With r2SCAN+rVV10, we obtain for tetrakis(ethylmethylamido)hafnium adsorbed on methylated amorphous SiO2 (a model of SiOCH), with 2.8 Si-CH3 and 1.4 OH per nm² (1.45 nm² cell) (remark: one patch of a glass that a learned potential made; the slab may have a lower form) a shortest nitrogen–hydrogen distance, from the molecule to the surface of 1.63 angstrom, an adsorption-induced elongation of the molecule's longest-stretched Hf-N bond of 4 % and a net Bader charge on the adsorbed molecule of 0.10 e. Calculations on (dimethylamino)trimethylsilane adsorbed on NH₂/H-terminated Si(100)-(2×1) (one of each per dimer, all NH₂ on the same side of the dimer row) (1.18 nm² cell) with r2SCAN+rVV10 yield a shortest nitrogen–hydrogen distance, from the molecule to the surface of 2.54 angstrom. Calculations on tris(dimethylamino)(methyl)silane adsorbed on amorphous HfO₂ with 6.7×10¹⁴ OH/cm² (1.19 nm² cell) with r2SCAN+rVV10 (remark: one patch of a glass that a learned potential made) yield a shortest nitrogen–hydrogen distance, from the molecule to the surface of 1.74 angstrom and a net Bader charge on the adsorbed molecule of 0.08 e. With r2SCAN+rVV10, we obtain for (cyclopentadienyl)tris(dimethylamido)hafnium adsorbed on amorphous Si₂N₂O substrate exposing 1.7 NH₂, 3.4 OH and 3.4 NH sites per square nanometer (1.18 nm² cell) (remark: one patch of a glass that a learned potential made; the slab has a lower form) a shortest nitrogen–hydrogen distance, from the molecule to the surface of 1.70 angstrom, an adsorption-induced elongation of the molecule's longest-stretched Hf-N bond of 3 % and a net Bader charge on the adsorbed molecule of 0.09 e. Calculations on tetrakis(dimethylamido)titanium adsorbed on a full inhibitor layer of (dimethylamino)trimethylsilane (bound by SiMe3(NMe2) + H* → SiC3H9* + C2H7N; 3.4 per nm²), less one molecule per cell, on amorphous TiO₂ with 4.1×10¹⁴ OH/cm² (1.46 nm² cell) with r2SCAN+rVV10 (remark: one patch of a glass that a learned potential made) yield a shortest nitrogen–hydrogen distance, from the molecule to the surface of 1.70 angstrom, an elevation of the precursor's Ti above the highest non-hydrogen atom of the undisturbed layer of 0.5 angstrom and a net Bader charge on the adsorbed molecule of 0.08 e.